Calculated properties

ScHfAu2Ga2 [P-6m2] was studied in DFT-r2SCAN, where its ⟨ε2^inter⟩ (800–2500 nm) equals 24.
Mg₂PtSn₂ [No. 12] was studied in DFT-r2SCAN, where its ⟨ε2^inter⟩ (800–2500 nm) equals 26.
Within DFT-r2SCAN, ScMnRu₂C [No. 123] is found to have a ⟨ε2^inter⟩ (800–2500 nm) of 27.
TaNb₁₄Zn [No. 123] was studied in DFT-r2SCAN, where its ⟨ε2^inter⟩ (800–2500 nm) equals 57.
Within DFT-r2SCAN, NiIrSi₂ [No. 26] is found to have a ⟨ε2^inter⟩ (800–2500 nm) of 13.
Within DFT-r2SCAN, Mg₃PtAl₃Sn₂ [No. 189] is found to have a ⟨ε2^inter⟩ (800–2500 nm) of 15.
Within DFT-r2SCAN, CaPd₂Ge [No. 62] is found to have a ⟨ε2^inter⟩ (800–2500 nm) of 27.
Within DFT-r2SCAN, Ca₂Ni₃AlP₄ [No. 115] is found to have a ⟨ε2^inter⟩ (800–2500 nm) of 20.